compound; system; theory; result
monoclinic (P21/c) HfO2 with Sr on 3.12% of the cation sites and compensating vacancies on 1.56% of the O sites; clamped to the polar phase's (111) plane at +2% biaxial strain, in its own lowest orientation, one quasi-random Hf31SrO63 cell; r2SCAN+rVV10; "volume per cation site 33.41 Å3; in-plane film stress, averaged over the two in-plane directions (tensile > 0) -2.4 GPa"
wurtzite Al0.75Sc0.25N doped with 16.7% Y on the cation sites; (0001) film at +1% biaxial strain, one quasi-random Al28Sc12Y8N48 cell, lowest unconstrained path found for polarization reversal in 48 formula units; r2SCAN+rVV10; "volume per cation at the transition state 24.79 Å3; c/a ratio at the transition state 1.476; calculated band gap (at the transition state) 2.97 eV"